RPBE on rescaled rev-vdW-DF2 geometries gives magnesium incorporated at one Si lattice site 4.6 Å beneath the NiSi2(111) surface (Si-terminated) (remark: the same calculation in rev-vdW-DF2 missed its lab check on pure metals) a substitution energy of Mg for Si relative to bulk Mg and bulk Si of -0.25 eV.